DFT results

crystal	space group	system	functional	remark	result	expt.
tetragonal strontium titanium iron oxide (Sr₃TiFe₂O₉)	P4/mmm, #123	uniaxial [110] strain of +0.8%	r2SCAN	-	reflectivity R(λ = 589 nm) 34.54 %; 589 nm refractive index 2.772; absorption index k at 589 nm 1.646; 193 nm refractive index 1.391; absorption index k at 193 nm 0.792	-
In3GaAs3P	Cm	-	PBEsol	-	reflectivity R(λ = 589 nm) 41.94 %; 589 nm refractive index 3.959; absorption index k at 589 nm 1.638; 193 nm refractive index 1.011; absorption index k at 193 nm 2.396	-
cubic antiperovskite Ca₃GeO	-	-	LDA	-	reflectivity R(λ = 589 nm) 38.47 %; 589 nm refractive index 3.295; absorption index k at 589 nm 1.725; 193 nm refractive index 0.948; absorption index k at 193 nm 1.662	-
orthorhombic Mo-Cu compound MoCu₃	Pmmn, #59	constrained to the MoNi₃ lattice	PBEsol	-	reflectivity R(λ = 589 nm) 56.07 %; 589 nm refractive index 3.435; absorption index k at 589 nm 3.407; 193 nm refractive index 1.176; absorption index k at 193 nm 2.042	-
tetragonal yttrium copper nickel germanide (YCuNiGe₂)	I4̄m2, #119	-	PBEsol	-	reflectivity R(λ = 589 nm) 44.38 %; 589 nm refractive index 2.817; absorption index k at 589 nm 2.385; 193 nm refractive index 1.633; absorption index k at 193 nm 2.328	-
LiMnPO	Pmma	-	PBEsol	-	reflectivity R(λ = 589 nm) 39.51 %; 589 nm refractive index 3.453; absorption index k at 589 nm 1.733; 193 nm refractive index 1.557; absorption index k at 193 nm 1.616	-
CoSnNi6	P4/mmm	-	r2SCAN	-	reflectivity R(λ = 589 nm) 68.17 %; 589 nm refractive index 2.219; absorption index k at 589 nm 4.186; 193 nm refractive index 1.379; absorption index k at 193 nm 2.074	-
tetragonal molybdenum tin oxide (MoSn₂O₆)	P4₂/mnm, #136	-	PBEsol	doubtful	reflectivity R(λ = 589 nm) 17.53 %; 589 nm refractive index 2.191; 193 nm refractive index 1.960; absorption index k at 193 nm 1.031	-
ZrSi2	Cmcm	+2.25% uniaxial strain along [100]	r2SCAN	-	reflectivity R(λ = 589 nm) 52.98 %; 589 nm refractive index 4.301; absorption index k at 589 nm 2.913; 193 nm refractive index 1.692; absorption index k at 193 nm 2.985	unstrained ZrSi2 (Cmcm): refractive index 3.544
orthorhombic PbSnSeTe	Pmmm, #47	at 2 GPa	PBEsol	-	reflectivity R(λ = 589 nm) 69.64 %; 589 nm refractive index 4.921; absorption index k at 589 nm 5.457; 193 nm refractive index 1.348; absorption index k at 193 nm 1.832	-
tetragonal strontium mercury germanide (Sr₂HgGe)	P4/mmm, #123	P4/mmm chemical order, 67% hetero-pairs	r2SCAN	doubtful	reflectivity R(λ = 589 nm) 52.17 %; 589 nm refractive index 1.863; absorption index k at 589 nm 2.717; absorption index k at 193 nm 1.621	-
orthorhombic silver copper oxide (AgCu₂O₄)	Imma, #74	biaxial ε_∥ = -1%, (010) plane	r2SCAN	-	reflectivity R(λ = 589 nm) 36.29 %; 589 nm refractive index 2.813; absorption index k at 589 nm 1.767; 193 nm refractive index 1.681; absorption index k at 193 nm 1.027	-
hexagonal nickel gallium oxide (NiGaO₃)	P6₃/mmc, #194	-	PBEsol	-	reflectivity R(λ = 589 nm) 32.21 %; 589 nm refractive index 2.795; absorption index k at 589 nm 1.446; 193 nm refractive index 1.154; absorption index k at 193 nm 0.616	-
W3AgO8	C2/m	-	TASK	-	reflectivity R(λ = 589 nm) 21.30 %; 589 nm refractive index 1.293; absorption index k at 589 nm 1.146; 193 nm refractive index 1.861; absorption index k at 193 nm 0.885	-
tetragonal Hf-Rh-Au compound Hf₂RhAu₃	P4mm, #99	-	OFR2	-	reflectivity R(λ = 589 nm) 44.92 %; 589 nm refractive index 4.104; absorption index k at 589 nm 1.937; 193 nm refractive index 1.526; absorption index k at 193 nm 2.513	-
rhombohedral Hf-V-Fe compound Hf₂V₃Fe	R3̄m, #166	-	PBEsol	-	reflectivity R(λ = 589 nm) 63.53 %; 193 nm refractive index 1.189	-